Relaxed structures from a DFT study of the etch step (*O)2SiF2 + HF(g) → (*O)SiF3 + *OH (HF breaking the Si-O back bond; once the site has reacted with 1 HF) on amorphous SiO2 with 4.1 F per nm²

They can include metastable forms, forms that only their symmetry keeps from distorting, and reference structures, such as a clean host or a free molecule. Many lattices were held, and may come from another functional. Learned potentials proposed many of the starting structures, and made any amorphous part.

A slab (8 F, 8 H, 54 O and 29 Si atoms), relaxed in r2SCAN+rVV10 with the first 34 atoms held:
99
Lattice="12.0481 0 0 -0.1842 12.0409 0 0 0 25" pbc="T T F"
H 6.495 8.504 6
H 1.397 2.37 6.221
H 5.891 4.253 6.189
H 11.44 11.547 6.235
O 0.269 11.591 6.618
O 0.771 2.226 6.933
O 8.161 3.645 7.092
H 10.633 4.226 7.212
Si 6.606 3.958 7.436
Si 6.571 8.685 7.449
Si 0.771 0.764 7.654
O 7.192 10.182 7.744
H 2.94 4.14 7.884
Si 9.444 3.98 8.027
O 5.941 2.668 8.148
O 7.549 7.546 8.092
O 5.076 8.57 8.086
O 2.237 0.405 8.21
O 6.488 5.182 8.481
O 9.145 0.083 8.704
O 11.695 0.874 8.784
O 9.067 5.368 8.81
O 3.884 10.753 8.875
O 9.703 2.679 8.951
Si 7.654 6.183 8.968
Si 7.948 10.878 9.001
Si 3.326 0.06 9.347
Si 10.2 1.178 9.301
Si 4.285 9.267 9.312
O 8.806 9.659 9.647
O 2.968 8.441 9.835
O 6.863 11.426 10.101
O 5.329 9.28 10.562
O 2.308 11.819 10.685
Si 2.959 4.266 9.354
O 2.971 5.865 9.5
Si 5.347 2.513 9.639
O 4.482 1.149 9.658
O 4.337 3.71 10.003
O 1.734 3.568 10.184
O 7.327 6.452 10.528
O 6.62 2.627 10.633
Si 2.858 7.023 10.591
O 10.246 1.034 10.906
Si 9.214 9.519 11.22
O 1.438 6.804 11.346
O 10.752 9.899 11.444
O 4.156 7.037 11.577
Si 1.28 3.244 11.722
Si 7.112 11.555 11.71
O 11.716 3.066 11.756
O 8.984 8.019 11.761
Si 7.554 2.544 11.949
O 9.059 3.151 11.887
Si 4.978 8.409 11.925
Si 10.386 2.19 12.043
Si 7.665 7.112 11.953
Si 2.019 0.264 12.141
O 8.261 10.497 12.09
O 7.776 0.97 12.209
O 2.009 1.886 12.244
O 0.325 11.778 12.253
O 6.416 7.98 12.526
O 1.656 4.532 12.657
Si 11.606 10.435 12.7
O 5.81 11.325 12.652
Si 1.2 6.083 12.782
O 4.014 9.239 12.909
O 7.997 5.982 13.062
O 0.585 9.243 13.086
O 6.78 3.247 13.18
F 4.205 3.337 13.33
O 11.711 6.149 13.342
O 2.74 11.575 13.268
O 10.422 1.515 13.502
O 2.005 7.053 13.827
O 10.674 10.916 13.934
Si 3.407 10.28 13.991
Si 5.503 2.87 14.082
Si 5.701 11.808 14.214
O 5.406 1.295 14.336
Si 1.275 8.438 14.32
Si 10.863 0.379 14.581
Si 8.399 5.975 14.608
Si 11.296 6.603 14.857
O 9.705 6.851 14.922
O 2.367 9.455 14.933
O 4.611 10.849 14.908
F 7.091 11.61 14.92
F 0.322 0.679 14.977
F 8.727 4.474 15.025
O 0.067 7.936 15.294
F 5.572 3.685 15.417
F 7.214 6.458 15.504
H 8.199 2.989 15.589
F 7.847 2.135 15.75
F 11.648 5.43 15.846
O 9.986 0.431 15.908
H 9.12 0.861 15.902

A slab (8 F, 8 H, 54 O and 29 Si atoms), relaxed in r2SCAN+rVV10 with the first 34 atoms held:
99
Lattice="12.0481 0 0 -0.1842 12.0409 0 0 0 25" pbc="T T F"
H 6.495 8.504 6
H 1.397 2.37 6.221
H 5.891 4.253 6.189
H 11.44 11.547 6.235
O 0.269 11.591 6.618
O 0.771 2.226 6.933
O 8.161 3.645 7.092
H 10.633 4.226 7.212
Si 6.606 3.958 7.436
Si 6.571 8.685 7.449
Si 0.771 0.764 7.654
O 7.192 10.182 7.744
H 2.94 4.14 7.884
Si 9.444 3.98 8.027
O 5.941 2.668 8.148
O 7.549 7.546 8.092
O 5.076 8.57 8.086
O 2.237 0.405 8.21
O 6.488 5.182 8.481
O 9.145 0.083 8.704
O 11.695 0.874 8.784
O 9.067 5.368 8.81
O 3.884 10.753 8.875
O 9.703 2.679 8.951
Si 7.654 6.183 8.968
Si 7.948 10.878 9.001
Si 3.326 0.06 9.347
Si 10.2 1.178 9.301
Si 4.285 9.267 9.312
O 8.806 9.659 9.647
O 2.968 8.441 9.835
O 6.863 11.426 10.101
O 5.329 9.28 10.562
O 2.308 11.819 10.685
Si 2.964 4.27 9.347
O 2.963 5.869 9.487
Si 5.347 2.517 9.645
O 4.475 1.155 9.659
O 4.344 3.725 9.99
O 1.746 3.562 10.178
O 7.341 6.452 10.534
Si 2.858 7.02 10.586
O 6.604 2.628 10.654
O 10.274 1.021 10.902
Si 9.218 9.527 11.218
O 1.442 6.792 11.347
O 10.755 9.911 11.443
O 4.159 7.031 11.568
O 11.725 3.09 11.737
Si 1.289 3.242 11.712
Si 7.123 11.572 11.708
O 9.089 3.15 11.837
O 8.99 8.031 11.762
Si 7.571 2.565 11.945
Si 4.98 8.401 11.917
Si 10.407 2.196 12.019
Si 7.673 7.121 11.957
Si 2.024 0.252 12.145
O 8.27 10.51 12.089
O 7.793 0.982 12.2
O 1.974 1.868 12.241
O 0.345 11.747 12.305
O 6.418 7.989 12.52
O 1.698 4.518 12.656
Si 11.59 10.42 12.723
O 5.835 11.327 12.674
Si 1.22 6.066 12.784
F 4.305 2.918 12.93
O 4.01 9.234 12.898
O 8.019 6.031 13.099
O 0.535 9.208 13.125
O 6.846 3.318 13.171
O 2.779 11.588 13.269
O 11.736 6.108 13.359
O 10.45 1.524 13.477
O 2.025 7.045 13.82
H 7.422 3.602 13.894
O 10.636 10.921 13.936
Si 3.409 10.266 13.985
Si 5.741 11.739 14.249
Si 1.272 8.41 14.336
Si 4.637 2.519 14.411
O 5.609 1.247 14.492
Si 10.784 0.385 14.582
Si 8.346 6.074 14.666
Si 11.338 6.527 14.889
O 2.357 9.453 14.922
O 4.618 10.803 14.917
O 9.752 6.766 14.992
F 7.127 11.435 14.952
F 0.182 0.706 15.131
F 3.267 2.14 15.079
F 8.37 4.564 15.147
F 5.204 3.727 15.231
O 0.099 7.868 15.329
F 7.229 6.818 15.468
H 8.905 0.063 15.735
O 9.779 0.456 15.825
F 11.728 5.348 15.853

A slab (8 F, 8 H, 54 O and 29 Si atoms), relaxed in r2SCAN+rVV10 with the first 34 atoms held:
99
Lattice="12.0481 0 0 -0.1842 12.0409 0 0 0 25" pbc="T T F"
H 6.495 8.504 6
H 1.397 2.37 6.221
H 5.891 4.253 6.189
H 11.44 11.547 6.235
O 0.269 11.591 6.618
O 0.771 2.226 6.933
O 8.161 3.645 7.092
H 10.633 4.226 7.212
Si 6.606 3.958 7.436
Si 6.571 8.685 7.449
Si 0.771 0.764 7.654
O 7.192 10.182 7.744
H 2.94 4.14 7.884
Si 9.444 3.98 8.027
O 5.941 2.668 8.148
O 7.549 7.546 8.092
O 5.076 8.57 8.086
O 2.237 0.405 8.21
O 6.488 5.182 8.481
O 9.145 0.083 8.704
O 11.695 0.874 8.784
O 9.067 5.368 8.81
O 3.884 10.753 8.875
O 9.703 2.679 8.951
Si 7.654 6.183 8.968
Si 7.948 10.878 9.001
Si 3.326 0.06 9.347
Si 10.2 1.178 9.301
Si 4.285 9.267 9.312
O 8.806 9.659 9.647
O 2.968 8.441 9.835
O 6.863 11.426 10.101
O 5.329 9.28 10.562
O 2.308 11.819 10.685
Si 2.961 4.268 9.349
O 2.97 5.867 9.491
Si 5.346 2.514 9.641
O 4.478 1.151 9.659
O 4.338 3.715 10
O 1.738 3.563 10.174
O 7.331 6.473 10.523
O 6.606 2.622 10.649
Si 2.864 7.021 10.587
O 10.261 1.039 10.905
Si 9.216 9.517 11.218
O 1.449 6.801 11.346
O 10.754 9.911 11.435
O 4.166 7.031 11.567
O 11.718 3.094 11.744
Si 1.286 3.248 11.714
Si 7.117 11.557 11.709
O 9.05 3.155 11.842
O 8.99 8.024 11.772
Si 4.988 8.4 11.922
Si 10.385 2.221 12.017
Si 7.549 2.548 11.961
Si 7.676 7.102 11.963
Si 2.027 0.264 12.143
O 8.276 10.508 12.09
O 7.777 0.97 12.218
O 1.996 1.882 12.241
O 0.333 11.777 12.297
O 6.423 7.974 12.53
O 1.692 4.527 12.648
Si 11.606 10.426 12.698
O 5.826 11.302 12.662
Si 1.221 6.073 12.781
O 4.012 9.228 12.903
O 8.015 5.95 13.028
O 0.57 9.231 13.089
O 6.8 3.244 13.208
F 4.243 3.198 13.321
O 11.736 6.121 13.339
O 2.753 11.574 13.267
O 10.437 1.533 13.471
O 2.017 7.051 13.825
O 10.657 10.912 13.932
Si 3.404 10.265 13.985
Si 5.546 2.829 14.128
Si 5.719 11.757 14.23
Si 1.267 8.422 14.321
O 5.507 1.25 14.395
Si 10.787 0.382 14.537
F 9.261 4.237 14.517
Si 8.586 5.656 14.496
Si 11.321 6.55 14.864
O 9.723 6.727 14.924
O 2.351 9.455 14.925
O 4.605 10.82 14.913
F 7.1 11.449 14.939
F 0.149 0.733 15.151
O 0.056 7.916 15.286
F 5.499 3.646 15.452
F 7.425 5.714 15.539
O 9.696 0.425 15.74
H 8.57 1.662 15.829
F 7.795 2.205 15.843
H 8.883 11.735 15.767
F 11.761 5.406 15.851

A slab (8 F, 8 H, 54 O and 29 Si atoms), relaxed in r2SCAN+rVV10 with the first 34 atoms held:
99
Lattice="12.0481 0 0 -0.1842 12.0409 0 0 0 25" pbc="T T F"
H 6.495 8.504 6
H 1.397 2.37 6.221
H 5.891 4.253 6.189
H 11.44 11.547 6.235
O 0.269 11.591 6.618
O 0.771 2.226 6.933
O 8.161 3.645 7.092
H 10.633 4.226 7.212
Si 6.606 3.958 7.436
Si 6.571 8.685 7.449
Si 0.771 0.764 7.654
O 7.192 10.182 7.744
H 2.94 4.14 7.884
Si 9.444 3.98 8.027
O 5.941 2.668 8.148
O 7.549 7.546 8.092
O 5.076 8.57 8.086
O 2.237 0.405 8.21
O 6.488 5.182 8.481
O 9.145 0.083 8.704
O 11.695 0.874 8.784
O 9.067 5.368 8.81
O 3.884 10.753 8.875
O 9.703 2.679 8.951
Si 7.654 6.183 8.968
Si 7.948 10.878 9.001
Si 3.326 0.06 9.347
Si 10.2 1.178 9.301
Si 4.285 9.267 9.312
O 8.806 9.659 9.647
O 2.968 8.441 9.835
O 6.863 11.426 10.101
O 5.329 9.28 10.562
O 2.308 11.819 10.685
Si 2.962 4.263 9.352
O 2.995 5.863 9.508
Si 5.352 2.509 9.642
O 4.484 1.146 9.657
O 4.333 3.702 10.01
O 1.724 3.576 10.167
O 7.324 6.464 10.525
O 6.625 2.622 10.629
Si 2.846 7.026 10.585
O 10.264 1.049 10.904
Si 9.23 9.509 11.213
O 1.434 6.803 11.338
O 10.764 9.914 11.425
O 4.152 7.046 11.592
Si 1.274 3.255 11.709
Si 7.133 11.544 11.709
O 11.709 3.103 11.753
O 9 8.012 11.754
O 9.044 3.157 11.881
Si 4.999 8.431 11.934
Si 10.383 2.214 12.037
Si 7.547 2.531 11.955
Si 7.685 7.096 11.962
Si 2.027 0.274 12.143
O 8.281 10.486 12.085
O 7.809 0.955 12.182
O 2 1.895 12.22
O 0.337 11.785 12.295
O 6.429 7.978 12.521
O 1.699 4.538 12.635
Si 11.596 10.443 12.701
O 5.87 11.293 12.707
H 4.587 5.863 12.775
Si 1.205 6.078 12.78
O 4.025 9.255 12.909
O 8.027 5.96 13.043
O 0.561 9.243 13.091
O 6.734 3.162 13.189
O 11.723 6.115 13.337
O 2.763 11.598 13.268
O 10.443 1.524 13.481
F 4.944 5.384 13.5
F 4.235 2.65 13.75
O 2.011 7.065 13.805
O 10.633 10.917 13.916
Si 3.404 10.293 13.993
Si 5.705 2.64 14.303
Si 1.26 8.433 14.317
Si 5.872 11.6 14.317
Si 10.731 0.37 14.582
Si 8.421 5.83 14.594
O 6.058 1.112 14.689
F 8.758 4.328 14.904
Si 11.307 6.545 14.865
O 9.716 6.733 14.939
O 2.351 9.465 14.915
O 4.602 10.835 14.934
F 7.185 10.976 14.947
F 0.101 0.703 15.196
O 0.058 7.904 15.281
F 7.245 6.302 15.508
F 5.804 3.52 15.586
H 8.697 11.876 15.701
O 9.656 0.402 15.766
F 11.741 5.39 15.84

A slab (8 F, 8 H, 54 O and 29 Si atoms), relaxed in r2SCAN+rVV10 with the first 34 atoms held:
99
Lattice="12.0481 0 0 -0.1842 12.0409 0 0 0 25" pbc="T T F"
H 6.495 8.504 6
H 1.397 2.37 6.221
H 5.891 4.253 6.189
H 11.44 11.547 6.235
O 0.269 11.591 6.618
O 0.771 2.226 6.933
O 8.161 3.645 7.092
H 10.633 4.226 7.212
Si 6.606 3.958 7.436
Si 6.571 8.685 7.449
Si 0.771 0.764 7.654
O 7.192 10.182 7.744
H 2.94 4.14 7.884
Si 9.444 3.98 8.027
O 5.941 2.668 8.148
O 7.549 7.546 8.092
O 5.076 8.57 8.086
O 2.237 0.405 8.21
O 6.488 5.182 8.481
O 9.145 0.083 8.704
O 11.695 0.874 8.784
O 9.067 5.368 8.81
O 3.884 10.753 8.875
O 9.703 2.679 8.951
Si 7.654 6.183 8.968
Si 7.948 10.878 9.001
Si 3.326 0.06 9.347
Si 10.2 1.178 9.301
Si 4.285 9.267 9.312
O 8.806 9.659 9.647
O 2.968 8.441 9.835
O 6.863 11.426 10.101
O 5.329 9.28 10.562
O 2.308 11.819 10.685
Si 2.963 4.266 9.352
O 2.978 5.864 9.495
Si 5.349 2.511 9.639
O 4.481 1.148 9.66
O 4.337 3.707 10.008
O 1.736 3.563 10.176
O 7.335 6.465 10.525
O 6.627 2.618 10.625
Si 2.865 7.021 10.587
O 10.258 1.044 10.906
Si 9.222 9.518 11.217
O 1.447 6.797 11.341
O 10.755 9.927 11.439
O 4.165 7.034 11.571
Si 1.288 3.246 11.717
Si 7.121 11.553 11.71
O 11.721 3.086 11.758
O 8.999 8.021 11.765
O 9.049 3.156 11.882
Si 4.99 8.402 11.925
Si 10.385 2.212 12.032
Si 7.546 2.541 11.952
Si 7.682 7.104 11.961
Si 2.039 0.265 12.146
O 8.273 10.499 12.089
O 7.791 0.966 12.204
O 2.014 1.887 12.242
O 0.345 11.785 12.308
O 6.429 7.979 12.525
O 1.697 4.527 12.647
Si 11.604 10.44 12.707
O 5.843 11.312 12.687
Si 1.22 6.074 12.778
O 4.026 9.231 12.912
O 8.016 5.961 13.042
O 0.56 9.235 13.095
O 6.735 3.216 13.17
O 11.733 6.115 13.334
O 2.774 11.573 13.257
O 10.44 1.523 13.483
F 4.213 3.061 13.685
O 2.016 7.056 13.817
O 10.661 10.924 13.94
Si 3.415 10.272 13.993
Si 5.642 2.76 14.257
Si 1.266 8.425 14.32
Si 5.799 11.681 14.281
Si 10.753 0.381 14.579
O 5.798 1.198 14.577
Si 8.441 5.82 14.584
F 8.795 4.319 14.879
Si 11.317 6.543 14.859
O 9.724 6.735 14.933
O 2.352 9.46 14.921
O 4.621 10.808 14.927
F 7.171 11.241 14.943
F 0.149 0.74 15.165
O 0.062 7.9 15.286
F 7.256 6.262 15.505
H 1.892 1.137 15.647
F 5.846 3.597 15.561
F 2.815 1.202 15.73
O 9.751 0.431 15.822
F 11.74 5.384 15.836
H 8.72 12.018 15.753

A slab (8 F, 8 H, 54 O and 29 Si atoms), relaxed in r2SCAN+rVV10 with the first 34 atoms held:
99
Lattice="12.0481 0 0 -0.1842 12.0409 0 0 0 25" pbc="T T F"
H 6.495 8.504 6
H 1.397 2.37 6.221
H 5.891 4.253 6.189
H 11.44 11.547 6.235
O 0.269 11.591 6.618
O 0.771 2.226 6.933
O 8.161 3.645 7.092
H 10.633 4.226 7.212
Si 6.606 3.958 7.436
Si 6.571 8.685 7.449
Si 0.771 0.764 7.654
O 7.192 10.182 7.744
H 2.94 4.14 7.884
Si 9.444 3.98 8.027
O 5.941 2.668 8.148
O 7.549 7.546 8.092
O 5.076 8.57 8.086
O 2.237 0.405 8.21
O 6.488 5.182 8.481
O 9.145 0.083 8.704
O 11.695 0.874 8.784
O 9.067 5.368 8.81
O 3.884 10.753 8.875
O 9.703 2.679 8.951
Si 7.654 6.183 8.968
Si 7.948 10.878 9.001
Si 3.326 0.06 9.347
Si 10.2 1.178 9.301
Si 4.285 9.267 9.312
O 8.806 9.659 9.647
O 2.968 8.441 9.835
O 6.863 11.426 10.101
O 5.329 9.28 10.562
O 2.308 11.819 10.685
Si 2.962 4.267 9.35
O 2.97 5.865 9.492
Si 5.347 2.514 9.641
O 4.479 1.15 9.659
O 4.338 3.714 10.001
O 1.738 3.559 10.173
O 7.33 6.472 10.522
O 6.609 2.621 10.647
Si 2.864 7.021 10.586
O 10.26 1.039 10.905
Si 9.216 9.516 11.218
O 1.448 6.802 11.345
O 10.754 9.913 11.434
O 4.166 7.031 11.567
O 11.72 3.091 11.745
Si 1.288 3.247 11.713
Si 7.117 11.556 11.71
O 8.992 8.023 11.77
O 9.05 3.154 11.851
Si 4.989 8.4 11.922
Si 10.386 2.219 12.02
Si 7.549 2.547 11.963
Si 7.677 7.102 11.962
Si 2.029 0.263 12.144
O 8.275 10.506 12.089
O 7.779 0.968 12.217
O 2 1.882 12.242
O 0.334 11.778 12.299
O 6.424 7.975 12.529
O 1.692 4.527 12.644
Si 11.607 10.425 12.697
O 5.827 11.303 12.665
Si 1.22 6.073 12.779
O 4.014 9.228 12.904
O 8.016 5.95 13.028
O 0.571 9.229 13.087
O 6.793 3.24 13.207
O 11.734 6.12 13.335
O 2.756 11.574 13.266
F 4.235 3.203 13.358
O 10.44 1.531 13.474
O 2.016 7.051 13.824
O 10.658 10.909 13.932
Si 3.405 10.265 13.986
Si 5.55 2.828 14.141
Si 5.721 11.754 14.234
Si 1.266 8.421 14.32
O 5.515 1.248 14.406
Si 10.788 0.378 14.54
Si 8.56 5.683 14.511
F 9.185 4.243 14.58
Si 11.319 6.549 14.861
O 9.722 6.732 14.921
O 2.35 9.454 14.924
O 4.604 10.819 14.916
F 7.101 11.439 14.941
F 0.149 0.728 15.157
O 0.055 7.914 15.283
F 5.528 3.647 15.466
F 7.389 5.811 15.537
O 9.697 0.414 15.743
F 11.758 5.402 15.844
H 8.884 11.722 15.762
H 8.565 1.644 15.881
F 7.785 2.178 15.921

A slab (8 F, 8 H, 54 O and 29 Si atoms), relaxed in r2SCAN+rVV10 with the first 34 atoms held:
99
Lattice="12.0481 0 0 -0.1842 12.0409 0 0 0 25" pbc="T T F"
H 6.495 8.504 6
H 1.397 2.37 6.221
H 5.891 4.253 6.189
H 11.44 11.547 6.235
O 0.269 11.591 6.618
O 0.771 2.226 6.933
O 8.161 3.645 7.092
H 10.633 4.226 7.212
Si 6.606 3.958 7.436
Si 6.571 8.685 7.449
Si 0.771 0.764 7.654
O 7.192 10.182 7.744
H 2.94 4.14 7.884
Si 9.444 3.98 8.027
O 5.941 2.668 8.148
O 7.549 7.546 8.092
O 5.076 8.57 8.086
O 2.237 0.405 8.21
O 6.488 5.182 8.481
O 9.145 0.083 8.704
O 11.695 0.874 8.784
O 9.067 5.368 8.81
O 3.884 10.753 8.875
O 9.703 2.679 8.951
Si 7.654 6.183 8.968
Si 7.948 10.878 9.001
Si 3.326 0.06 9.347
Si 10.2 1.178 9.301
Si 4.285 9.267 9.312
O 8.806 9.659 9.647
O 2.968 8.441 9.835
O 6.863 11.426 10.101
O 5.329 9.28 10.562
O 2.308 11.819 10.685
Si 2.942 4.27 9.351
O 2.97 5.868 9.496
Si 5.338 2.521 9.636
O 4.484 1.148 9.661
O 4.314 3.706 10.006
O 1.709 3.578 10.175
O 7.36 6.457 10.537
O 6.607 2.681 10.627
Si 2.86 7.024 10.59
O 10.248 1.036 10.904
Si 9.28 9.534 11.198
O 1.443 6.802 11.345
O 10.831 9.886 11.392
O 4.159 7.039 11.577
Si 1.27 3.249 11.718
Si 7.158 11.54 11.71
O 11.707 3.074 11.776
O 9.003 8.055 11.767
Si 7.534 2.557 11.941
O 9.046 3.142 11.895
Si 4.984 8.41 11.922
Si 10.377 2.187 12.047
Si 7.691 7.135 11.961
Si 2.043 0.271 12.149
O 8.408 10.591 12.051
O 7.708 0.985 12.183
O 2.006 1.893 12.228
O 0.358 11.775 12.312
O 6.426 7.997 12.508
O 1.685 4.531 12.65
Si 11.628 10.419 12.693
Si 1.219 6.083 12.785
O 5.987 11.136 12.761
O 4.022 9.253 12.903
O 8.022 6.043 13.104
O 0.595 9.224 13.089
O 6.77 3.263 13.175
F 4.189 3.099 13.344
O 11.736 6.132 13.349
O 2.797 11.616 13.275
O 10.412 1.477 13.483
O 2.036 7.053 13.821
O 10.648 10.874 13.898
Si 3.431 10.301 13.99
Si 5.496 3.583 14.056
Si 1.295 8.431 14.325
F 5.373 5.11 14.364
Si 6.129 11.069 14.392
Si 10.718 0.318 14.581
Si 8.314 6.133 14.685
F 7.12 9.907 14.758
Si 11.34 6.555 14.88
O 2.372 9.479 14.918
O 4.641 10.799 14.943
O 9.757 6.762 14.988
O 6.967 0.346 15.067
F 0.093 0.642 15.192
F 8.221 4.673 15.265
O 0.1 7.906 15.301
H 6.42 1.082 15.367
F 5.586 2.797 15.424
F 7.248 7.012 15.42
H 8.709 0.352 15.587
O 9.662 0.336 15.774
F 11.767 5.386 15.844

A slab (8 F, 8 H, 54 O and 29 Si atoms), relaxed in r2SCAN+rVV10 with the first 34 atoms held:
99
Lattice="12.0481 0 0 -0.1842 12.0409 0 0 0 25" pbc="T T F"
H 6.495 8.504 6
H 1.397 2.37 6.221
H 5.891 4.253 6.189
H 11.44 11.547 6.235
O 0.269 11.591 6.618
O 0.771 2.226 6.933
O 8.161 3.645 7.092
H 10.633 4.226 7.212
Si 6.606 3.958 7.436
Si 6.571 8.685 7.449
Si 0.771 0.764 7.654
O 7.192 10.182 7.744
H 2.94 4.14 7.884
Si 9.444 3.98 8.027
O 5.941 2.668 8.148
O 7.549 7.546 8.092
O 5.076 8.57 8.086
O 2.237 0.405 8.21
O 6.488 5.182 8.481
O 9.145 0.083 8.704
O 11.695 0.874 8.784
O 9.067 5.368 8.81
O 3.884 10.753 8.875
O 9.703 2.679 8.951
Si 7.654 6.183 8.968
Si 7.948 10.878 9.001
Si 3.326 0.06 9.347
Si 10.2 1.178 9.301
Si 4.285 9.267 9.312
O 8.806 9.659 9.647
O 2.968 8.441 9.835
O 6.863 11.426 10.101
O 5.329 9.28 10.562
O 2.308 11.819 10.685
Si 2.939 4.271 9.352
O 2.969 5.868 9.501
Si 5.336 2.519 9.635
O 4.485 1.146 9.658
O 4.307 3.7 10.011
O 1.703 3.581 10.174
O 7.348 6.483 10.523
O 6.599 2.681 10.633
Si 2.861 7.025 10.595
O 10.247 1.036 10.903
Si 9.279 9.539 11.199
O 1.448 6.798 11.358
O 10.831 9.892 11.387
O 4.159 7.043 11.579
Si 1.268 3.251 11.718
Si 7.159 11.548 11.708
O 11.706 3.073 11.78
O 9.002 8.062 11.777
Si 7.529 2.566 11.946
O 9.043 3.141 11.876
Si 4.993 8.407 11.926
Si 10.373 2.189 12.045
Si 7.697 7.128 11.955
Si 2.042 0.278 12.146
O 8.41 10.602 12.05
O 7.698 0.992 12.193
O 2.022 1.902 12.23
O 0.349 11.798 12.302
O 6.43 7.974 12.524
O 1.693 4.524 12.656
Si 11.633 10.432 12.682
Si 1.226 6.076 12.798
O 5.988 11.134 12.756
O 4.038 9.248 12.919
O 8.056 5.97 13.012
O 0.613 9.243 13.068
O 6.769 3.299 13.178
O 2.772 11.596 13.271
O 11.742 6.115 13.364
O 10.41 1.473 13.477
F 4.553 2.011 13.541
O 2.024 7.058 13.836
F 4.597 4.545 13.877
O 10.656 10.872 13.895
Si 5.423 3.228 14.023
Si 3.42 10.297 13.991
Si 1.282 8.443 14.316
Si 6.096 11.102 14.383
Si 8.559 5.705 14.507
Si 10.692 0.313 14.576
F 9.118 4.239 14.621
F 7.091 9.952 14.789
Si 11.33 6.571 14.883
O 2.366 9.475 14.924
O 4.62 10.815 14.95
O 6.883 0.44 15.001
O 9.727 6.726 14.951
F 0.04 0.639 15.243
O 0.062 7.944 15.276
H 8.65 0.392 15.496
F 5.73 3.002 15.548
F 7.339 5.827 15.487
O 9.589 0.314 15.73
H 6.379 0.902 15.68
F 11.768 5.443 15.89

A slab (8 F, 8 H, 54 O and 29 Si atoms), relaxed in r2SCAN+rVV10 with the first 34 atoms held:
99
Lattice="12.0481 0 0 -0.1842 12.0409 0 0 0 25" pbc="T T F"
H 6.495 8.504 6
H 1.397 2.37 6.221
H 5.891 4.253 6.189
H 11.44 11.547 6.236
O 0.269 11.59 6.618
O 0.771 2.226 6.933
O 8.161 3.645 7.092
H 10.634 4.226 7.212
Si 6.606 3.958 7.436
Si 6.571 8.685 7.449
Si 0.771 0.764 7.654
O 7.192 10.182 7.744
H 2.94 4.14 7.884
Si 9.444 3.98 8.027
O 5.941 2.668 8.148
O 7.549 7.546 8.092
O 5.076 8.57 8.086
O 2.237 0.405 8.21
O 6.488 5.182 8.481
O 9.145 0.083 8.704
O 11.695 0.874 8.784
O 9.067 5.368 8.81
O 3.884 10.753 8.875
O 9.703 2.679 8.951
Si 7.654 6.183 8.968
Si 7.948 10.878 9
Si 3.326 0.06 9.346
Si 10.2 1.178 9.301
Si 4.285 9.267 9.312
O 8.806 9.659 9.647
O 2.968 8.441 9.835
O 6.863 11.426 10.101
O 5.329 9.28 10.562
O 2.308 11.819 10.685
Si 2.94 4.274 9.352
O 2.979 5.87 9.501
Si 5.337 2.517 9.637
O 4.484 1.145 9.658
O 4.305 3.696 10.009
O 1.699 3.593 10.176
O 7.35 6.481 10.525
O 6.597 2.669 10.638
Si 2.873 7.026 10.598
O 10.257 1.046 10.905
Si 9.277 9.532 11.197
O 1.46 6.798 11.361
O 10.833 9.888 11.376
O 4.17 7.048 11.581
Si 1.267 3.259 11.719
Si 7.158 11.545 11.71
O 11.702 3.085 11.788
O 9.01 8.054 11.774
O 9.032 3.155 11.888
Si 4.998 8.415 11.931
Si 10.363 2.209 12.036
Si 7.519 2.557 11.96
Si 7.697 7.129 11.957
Si 2.046 0.283 12.145
O 8.404 10.586 12.053
O 7.744 0.984 12.175
O 2.015 1.906 12.224
O 0.35 11.8 12.312
O 6.44 7.991 12.525
O 1.69 4.526 12.665
Si 11.653 10.416 12.66
Si 1.238 6.081 12.801
O 5.976 11.162 12.752
O 4.038 9.256 12.916
O 8.049 5.982 13.03
O 0.633 9.236 13.052
O 6.755 3.253 13.194
O 2.775 11.606 13.267
O 11.751 6.134 13.361
O 10.398 1.491 13.479
F 4.651 4.652 13.691
F 4.467 2.13 13.767
O 2.039 7.059 13.842
O 10.666 10.843 13.881
Si 3.442 10.316 13.99
Si 5.423 3.339 14.072
Si 1.308 8.451 14.311
Si 6.077 11.285 14.389
Si 10.638 0.286 14.514
Si 8.516 5.802 14.551
F 8.979 4.315 14.771
O 6.668 0.699 14.931
Si 11.335 6.6 14.872
O 9.738 6.785 14.936
O 2.38 9.492 14.919
F 7.161 10.235 14.889
O 4.629 10.852 14.94
H 7.609 0.818 15.154
F 11.941 0.638 15.332
O 0.077 7.968 15.269
O 9.345 0.235 15.496
F 7.31 6.09 15.509
F 5.76 3.415 15.594
F 11.755 5.472 15.887
H 8.952 11.411 15.867
